First-principles data

When the aqueous cleavage of the Si-O bond of SiH(OH)2-OSiH3 (a cluster model of hydrogen silsesquioxane) by water (helped by H3PO4) (3 additional explicit water molecules, 1 M etchant, associative mechanism) is calculated with B3LYP-D4/C-PCM (remark: this method missed its lab check), the free energy difference at 25 °C between the two points that fix the ωB97M-V barrier (upper minus lower) is 83.8 kJ/mol.
We ran r2SCAN + defect scattering theory on off-center N on Ti's site in TiSi₂ (titanium disilicide) (Fddd) (axes labelled so that c > b > a) (remark: not checked against measurements) and found that its Δρ_0,avg/c in the dilute limit is 27.7 μΩ cm per at.%, its a-axis residual resistivity per atomic percent in the dilute limit is 28.2 μΩ cm per at.%, its Δρ_0,b/c in the dilute limit is 28.8 μΩ cm per at.% and its Δρ_0,c per at.% in the dilute limit is 26.2 μΩ cm per at.%.
When bulk InAs (F-43m) in which 3.7% of the indium sites are occupied by zinc (impurity density 6.6×10²⁰ cm⁻³) (ordered neutral dopants, r2SCAN+rVV10 lattice parameters of the pristine host, spin-orbit coupling neglected) is calculated with TASK on r2SCAN geometries (remark: the same calculation in HSE06 missed its lab check), the calculated energy gap change of the dopant-free host with an equal number of holes in a homogeneous neutralizing background is 0.014 eV, the optical band gap widening (undoped host, same hole concentration, jellium background) is 0.416 eV, the Drude effective mass of the pure host with as many valence-band holes on a homogeneous negative background is 0.467 mₑ and the unscreened plasma frequency ħω_p (undoped host, same hole density, compensating jellium) is 1.39 eV.
When As in an interstitial position (Asᵢ) in polar orthorhombic zirconia (at the chemical-potential limit giving the lowest formation energy, Δμ(As) = 0 eV (elemental reference)) is calculated with r2SCAN with HSE06 band edges (remark: a lower state may be missing; not checked against measurements), the defect formation energy at the valence band maximum (q = +4) is -3.81 eV, the defect formation energy at the valence band maximum (q = +3) is -2.55 eV, the defect formation energy at the valence band maximum (q = +2) is 0.99 eV, the defect formation energy at the valence band maximum (q = +1) is 3.61 eV, the defect formation energy at the valence band maximum (q = 0) is 7.40 eV and the defect formation energy at the valence band maximum (q = -1) is 10.97 eV.
We ran scalar-relativistic Hartree-Fock on a pair of neutral Sr and Pd atoms in vacuum (most stable electronic state found, E = 0 for the dissociated atoms) (remark: not checked against measurements) and found that its interaction energy ΔE_int at 0.3 Å is 10462.7 eV, its interaction energy ΔE_int at 0.35 Å is 7112.6 eV, its interaction energy ΔE_int at 0.4 Å is 5053.5 eV, its interaction energy ΔE_int at 0.45 Å is 3546.6 eV, its interaction energy ΔE_int at 0.5 Å is 2557.6 eV and its interaction energy ΔE_int at 0.6 Å is 1445.3 eV.
When an unsupported 5-cation-layer Hf₀.₅Zr₀.₅O₂ (1̄11) slab cleaved from the monoclinic P21/c phase (interleaved Hf and Zr planes, top and bottom surfaces each with 2 H₂O adsorbed per 44 Å² cell) is calculated with r2SCAN+rVV10 (remark: not checked against measurements; sensitive to the arrangement of H), the absolute vacuum-level difference between the two surfaces is 0.05 eV and the ionisation energy change ΔIE from the bare film (bulk band-edge reference, two-face average) is -0.64 eV.
We ran rev-vdW-DF2 on CH₂NCH₂* → CH₂NCH* + H* on Cu(111) (remark: this method missed its lab check) and found that its reaction barrier measured from the adsorbed reactant is 1.24 eV.
When the reaction 17/4 NbSi2(s) + Nb(N(CH3)2)5(g) → 5/4 Si3N4(s) + 21/4 NbC(s) + 19/4 SiC(s) + 15 H2(g) is calculated with rev-vdW-DF2 (remark: this method missed its lab check, putting depositions too far uphill), the electronic reaction energy ΔE_r is -7.60 eV, the reaction Gibbs energy at 200 °C with all gaseous species at partial pressures of 1 bar is -18.10 eV, the reaction Gibbs energy at 300 °C with all gaseous species at partial pressures of 1 bar is -19.61 eV and the reaction Gibbs energy at 400 °C with all gaseous species at partial pressures of 1 bar is -21.15 eV.